| Compound | System | Method | Result |
|---|---|---|---|
| first transition state in water of acid Si-N bond hydrolysis in SiF<sub>3</sub>-N(CH<sub>3</sub>)<sub>2</sub>, cluster model of SiCN, with H<sub>3</sub>O⁺ | 3 further explicit waters, etchant at 1 mol/L, associative path; at this point: Si-O forms and H transfer | B3LYP-D4/C-PCM | interatomic distance r(Si-N) for the bond to the departing group 1.777 Å; abs(ν<sub>imag</sub>) 65 cm^-1; silicon–oxygen separation along the forming bond 3.208 Å; angle between the forming bond and the leaving-group bond 84 ° |
| the gas-phase ligand exchange SiH(N(CH3)2)3 + AlCl3 → SiHCl(N(CH3)2)2 + Al(N(CH3)2)Cl2 | - | ωB97X-D3(BJ) | Si–N bond distance (reacting bond, first reactant) 1.72 Å; Mayer bond index for the Si-N bond that reacts in the first reactant 1.14; Hirshfeld partial charge on the Si atom of the first reactant 0.41 e; length of the reacting Al–Cl bond in the second reactant 2.07 Å; Mayer bond order of the reacting Al-Cl bond in the second reactant 1.27; Al Hirshfeld charge (reactant 2) 0.54 e |
| the intermediate in the aqueous cleavage of the Si-N bond of Si(NH2)3-NH2 (a cluster model of silicon nitride) by HF2⁻ | 1 further explicit water, etchant at 1 mol/L, associative path; at this point: adduct | B3LYP-D4/C-PCM | interatomic distance r(Si-N) for the bond to the departing group 2.002 Å; new-bond length d(Si–F) 1.732 Å; angle subtended at the central atom by the added group and the leaving group 179 ° |
| sixth intermediate in the aqueous cleavage of the Si-N bond of Si(NH2)2-NH in the ring Si(NH2)2NH(SiH2NH) (a cluster model of silicon nitride) by water (helped by H3PO4) | 3 further explicit waters, etchant at 1 mol/L, associative path; at this point: adduct | B3LYP-D4/C-PCM | interatomic distance r(Si-N) for the bond to the departing group 2.163 Å; new-bond length d(Si–O) 1.655 Å; angle subtended at the central atom by the added group and the leaving group 91 ° |
| the first transition state in the aqueous cleavage of the Si-N bond of Si(OH)2F-NHSiH3 (a cluster model of silicon nitride) by HF with HCl | 3 further explicit waters, etchant at 1 mol/L, its parts already together, associative path; at this point: Si-F forms | B3LYP-D4/C-PCM | interatomic distance r(Si-N) for the bond to the departing group 1.817 Å; abs(ν<sub>imag</sub>) 172 cm^-1; silicon–fluorine separation along the forming bond 2.367 Å; angle between the forming bond and the leaving-group bond 77 ° |
| protonolysis reaction SiH<sub>3</sub>N(CH<sub>3</sub>)<sub>2</sub>(g) + CH<sub>3</sub>C(O)OH(g) → SiH<sub>3</sub>OC(CH<sub>3</sub>)(O)(g) + HN(CH<sub>3</sub>)<sub>2</sub>(g) | - | ωB97X-D3(BJ) | Si–N bond distance (reacting bond, first reactant) 1.72 Å; Mayer bond index for the Si-N bond that reacts in the first reactant 1.11; Hirshfeld partial charge on the Si atom of the first reactant 0.34 e; length of the reacting H–O bond in the second reactant 0.97 Å; Mayer bond order of the reacting H-O bond in the second reactant 0.95 |
| gas-phase ligand exchange SiH3N(CH3)2 + SiH(CH3)3 → SiH4 + Si(CH3)3(N(CH3)2) | - | ωB97X-D3(BJ) | Si–N bond distance (reacting bond, first reactant) 1.72 Å; Mayer bond index for the Si-N bond that reacts in the first reactant 1.11; Hirshfeld partial charge on the Si atom of the first reactant 0.34 e; length of the reacting Si–H bond in the second reactant 1.49 Å; Mayer bond order of the reacting Si-H bond in the second reactant 0.94; Si Hirshfeld charge (reactant 2) 0.36 e |
| second transition state in the aqueous cleavage of the Si-N bond of SiCl(OH)2-NHSiH3 (a cluster model of nitride with leftover Cl) by OH⁻ with N(CH3)4⁺ | 3 further explicit waters, etchant at 1 mol/L, its parts already together, associative path; at this point: H transfer | B3LYP-D4/C-PCM | interatomic distance r(Si-N) for the bond to the departing group 1.899 Å; abs(ν<sub>imag</sub>) 844 cm^-1 |